Simulation summary

compound & space group & case & lab value & method & remark & result \\
\hline
SnHgCu2S4 & #121 & Cu-site Al (Al_Cu), 25% Al-doped & - & r2SCAN meta-GGA & - & lattice parameter a 5.579 Å; lattice parameter c 11.55 Å; mean distance between the dopant and its 4 nearest neighbours 2.287 Å; volumetric strain based on volume per atom 5.362 % \\
TaSi2 & #153 & Ta-site Mn (Mn_Ta), 1 out of 9 & - & HISS & - & N(E) within ~0.4 eV of EF 0.191 states/eV per atom \\
LuOBr & - & Br-site Te (Te_Br) in a sheet, 12.5% Te-doped & - & HSE12s & - & theoretical max. energy gap near EF 2.499 eV; theoretical energy gap between occupied and unoccupied states 0.000 eV \\
Au4RhY5 & #123 & - & - & r2SCAN meta-GGA & - & N(E) within ~0.4 eV of EF 0.592 states/eV per atom \\
TaZr2Ba3O9 & #164 & neutral Ba antisite on the Zr site (Ba_Zr), 30-atom supercell, referenced to the pure elements & - & r2SCAN meta-GGA & - & E_f 2.9 eV \\
MoBa3O6 & #12 & (010) facet, film 6.0 angstroms in thickness & - & HSE06 hybrid DFT & - & CBM depth below vacuum 1.5 eV \\
PbLa2I2 & #164 & neutral I monovacancy (V_I), 35-atom supercell, referenced to the pure elements & - & r2SCAN+D3(BJ) & doubtful & E_f 3.7 eV \\
NiRu3 & #187 & (11-20) facet, film 4.0 angstroms in thickness & - & EV93 & - & work function 3.8 eV \\
SnCoLa3 & #221 & - & - & DFT (PBEsol) & - & N(E) within ~0.4 eV of EF 0.708 states/eV per atom \\
BaPdAg2Ga4 & R-3m & (10-10) surface, 3.8 Å film & - & r2SCAN meta-GGA & - & avg. NN distance rNN 2.622 Å; slab thickness between the outermost nuclei 4.627 Å; minimum distance between any two atoms 2.442 Å \\
Zn6MgO7 & #44 & neutral O monovacancy (V_O) (site 3 of 4), 28-atom supercell & - & HSE06 hybrid DFT & - & theoretical max. energy gap near EF 2.272 eV; theoretical energy gap between occupied and unoccupied states 2.272 eV \\
PdGeSe4 & #10 & nanosheet, layer count 1 & - & MS-B86bl & - & theoretical direct band gap 0.896 eV \\
Mn2CoSb & F-43m & neutral Co-on-Mn antisite (next to 4 Mn and 4 Sb), 32-atom cell & - & r2SCAN meta-GGA & doubtful: the cell may not be fully relaxed & N(E) within ~0.4 eV of EF 0.714 states/eV per atom; spin polarization around the Fermi energy -44.14 %; total spin moment per cell 60.94 Bohr magnetons; highest spin magnetic moment among all atomic sites 3.744 Bohr magnetons \\
LiO & #187 & (11-20) facet, film 4.7 angstroms in thickness & - & r2SCAN meta-GGA & - & CBM depth below vacuum 2.3 eV \\
NiCuMg2Ge2 & - & thin film exposing the (010) face, t_film ≈ 12 Å, surface ∥ parent {001}_tet, In replacing the outermost Mg & - & DFT-LDA & - & theoretical band gap Eg 0.0 eV \\
MgTe & #166 & nanosheet, N = 2 layers & bulk MgTe (phase not stated): band gap 3.49 eV & PBEsol+D3(BJ) & - & theoretical band gap Eg 2.6 eV \\
Al2NiTi & #156 & (11-20) facet, film 7.0 angstroms in thickness & - & DFT (PBEsol) & - & N(E) within ~0.2 eV of EF 0.807 states/eV per atom \\
Pb3La5Se & #193 & - & - & rVV10 & - & N(E) within ~0.4 eV of EF 0.791 states/eV per atom \\
Zn6Au8FeMn & #139 & - & - & WC & - & magnetic moment per atom 0.4 μB/atom \\
ZrS2 & R-3m & - & ZrS2 (phase not stated): band gap 1.7 eV (bulk) & HSE06+D3 & - & theoretical band gap Eg 1.7 eV \\
Ta3VN4 & P-6m2 & (11-20) surface, 7.2 Å film & - & DFT (PBEsol) & - & highest spin magnetic moment among all atomic sites 0.833 Bohr magnetons \\
MnNb8 & #139 & (100) facet, film 4.8 angstroms in thickness & - & optB88-vdW & - & N(E) within ~0.2 eV of EF 1.192 states/eV per atom \\
CuY3Mg3Ge2 & #189 & - & - & DFT (PBEsol) & - & formation energy -0.6 eV atom⁻¹ \\
AlCuPd2 & #139 & - & - & DFT (PBEsol) & - & cell volume per atom 13 Å3/atom \\
RhTa & #129 & - & - & r2SCAN+SOC & - & N(E) within ~0.4 eV of EF 0.829 states/eV per atom \\
3R-CuYO2 & - & - & CuYO2 (phase not stated): optical gap 3.5 eV & LC-ωPBE & - & theoretical max. energy gap near EF 9.068 eV; theoretical energy gap between occupied and unoccupied states 9.068 eV \\
SrEuMg2Bi4 & Cmcm & - & - & HSEsol & doubtful: it includes the strain energy of another functional's geometry & mixing enthalpy with respect to I4/mmm EuMgBi2 and I4/mmm SrMgBi2 -1.360 meV per atom \\
La6Ru6Zn2Cd & Immm & - & - & PET-OMat-S (machine-learned potential) & - & cell volume per atom 22 Å3/atom \\
Sn3NiIr7Ge & #8 & - & - & DFT (PBEsol) & - & cell volume per atom 15 Å3/atom \\
Cu4Mg2Ca & #139 & neutral Ca monovacancy (V_Ca), 28-atom supercell, referenced to the pure elements & - & r2SCAN meta-GGA & - & E_f 2.8 eV \\
Al4Fe7Ge6 & #229 & Al-site Sn (Sn_Al), 1 out of 8 & - & BEEF-vdW & - & N(E) within ~0.4 eV of EF 0.564 states/eV per atom; spin polarization around the Fermi energy -61.15 %; total spin moment per cell 16.75 Bohr magnetons; highest spin magnetic moment among all atomic sites 1.624 Bohr magnetons \\
CaSr2P4 & #43 & (010) facet, film 8.6 angstroms in thickness & - & GW (G0W0 from PBEsol) & - & theoretical direct band gap 2.121 eV \\